Calculated properties

We ran LDA on MgSi₂O₅ (Cmcm) and found that its hole effective mass (harmonic mean over directions) is 2.646 m_e.

We ran HSE06 on WCr₂PtP (P4/mmm) and found that its near-Fermi-level density of states (DOS, window half-width ≈ 0.4 eV) is 0.599 states/eV per atom, its spin polarization near E_F is -1.89 % and its maximum spin magnetic moment on a single atom is 3.280 μB.

When BaMgCu₂P₂ (P-3m1) (+3% biaxial strain in the (10-10) plane) is calculated with HSEsol, the computed band-gap energy is 0.00 eV.

We ran EAM (force field) on Ti3MoAl2 (Cmmm) and found that its lowest q = 0 optical phonon frequency ν_opt (minus sign if imaginary) is 49.39 cm^-1.